NiPdHf3Si3 [Amm2], neutral antisite Pd on the Hf sublattice (next to 6 Hf, 4 Pd and 5 Si), 48 atoms per supercell, pure elements as reference by DFT-HSE06 (remark: doubtful: it includes the strain energy of another functional's geometry) -> formation energy 1.3 eV
Cs2KIrH6 [Fm-3m], neutral Cs vacancy, 40-atom cell, from the pure elements by MACE-MPA-0 (machine-learned potential) -> formation energy 1.1 eV
TaLiNa2S4 [P-42m], neutral antisite Ta on the Li sublattice, 32 atoms per supercell, pure elements as reference by DFT-PBEsol -> formation energy 2.4 eV
Fe2Co5Si [Pbam], neutral Co-on-Si antisite, 32-atom cell, from the pure elements by DFT-PBEsol -> formation energy 2.0 eV
GaPd3Pt12 [P4/mmm], neutral vacant Pt site (site 2 of 5), 32 atoms per supercell, pure elements as reference by DFT-PBEsol -> formation energy 0.8 eV
MoTi4Zr2N7 [P-1], neutral vacant N site (next to 1 Mo, 4 Ti and 1 Zr), 42 atoms per supercell, pure elements as reference by DFT-r2SCAN (remark: doubtful: the cells may differ in a second way, such as a distortion that only some of them made, so their differences needn't come from the stated change) -> formation energy 2.6 eV
PtRh5 [P-62m], neutral antisite Rh on the Pt sublattice, in the rhodium-rich limit, using a cell of 36 atoms by DFT-HSE06 (remark: doubtful: it includes the strain energy of another functional's geometry) -> formation energy 0.6 eV
ZrHf2Ba3O9 [P-3m1], neutral vacant Ba site (site 2 of 2), 45 atoms per supercell, pure elements as reference by SevenNet-0 (machine-learned potential) -> formation energy 7.6 eV